* potassium cadmium antimonide (KCdSb) [P4/nmm], -3% isotropic strain within the (001) plane: DFT-PBEsol (remark: doubtful: the k-mesh, or the interpolation on it, may be too coarse) frequency of the lowest Γ-point optical mode (negative values denote imaginary frequencies) 34.13 1/cm
* scandium indium gallium nitride (Sc₃In₂GaN₆) [R3]: PET-OMAD-S (machine-learned potential) average volume per atom 14.0 Å³ per atom
* rubidium potassium magnesium fluoride (RbKMg₂F₆) [P4/mmm]: SevenNet-l3i5 (machine-learned potential) average volume per atom 13.7 Å³ per atom
* C2 Si1 Ta1 [P3m1], +1.5% isotropic strain within the (0001) plane: MACE-MPA-0 (machine-learned potential) average volume per atom 12.7 Å³ per atom